DFT results

r²SCAN predicts that BiInO2S in P4mm, #99 (in the BiGaO2S lattice) has a theoretical lowest direct bandgap of 3.526 eV. DD-RSH-CAM gives NaYBi2O6 in R3, #146 (in the NaScBi2O6 lattice) a theoretical electronic band gap of 2.36 eV. HSE06+D3 predicts that LaHAt2 in P6_3/mmc, #194 has a density of 7.293 g/cm3, a mean nearest-neighbour (NN) spacing of 2.897 Å, an a of 4.253 Å, a c of 16.27 Å and an average La-site bond length (3 nearest neighbors) of 2.456 Å. LC-ωPBE+SOC gives InAlAsBi in P222_1, #17 a V/N of 28.2 A^3/atom. GGA-PBEsol predicts that Ca2CdSe3 in Immm, #71 has an average electron effective mass of 0.24 mₑ. GGA-PBEsol gives TaCu2In in Fm-3m, #225 (in the TaOs2In lattice) a mean nearest-neighbour (NN) spacing of 2.748 Å and an average Cu-site bond length (8 nearest neighbors) of 2.748 Å. Stillinger-Weber (force field) predicts that Hg4SSeTe2 in R3m, #160 has a GH of 16.23 GPa, a Young's modulus E in the Hill approximation of 43.81 GPa, a C11 of 70.94 GPa, a C12 of 37.92 GPa, a C13 of 35.85 GPa and a C33 of 77.35 GPa. HSE predicts that Rb3BrI2 in P-3m1 has a V/N of 48.4 A^3/atom. MS-PBEl predicts that BaCaIr2N2 in P-4m2, #115 has a V/N of 18.9 A^3/atom. MACE-MPA-0 (machine-learned potential) gives SrAl2Te4 in I422 (-2.25% biaxial strain in the (001) plane) a strain-induced change in total energy of 4.882 meV atom⁻¹ and an average in-plane stress (tensile positive) of -1.061 GPa. r²SCAN predicts that AlB4P5 in R3m (remark: without LO-TO splitting) has a highest phonon wavenumber at q = 0 (without LO–TO splitting) of 793 1/cm. GGA-PBEsol predicts that Au4ZrS4 in I-42m, #121 has a C11 of 117.2 GPa, a C12 of 56.32 GPa, a C13 of 56.59 GPa, a C33 of 74.37 GPa and a C44 of -3.72 GPa.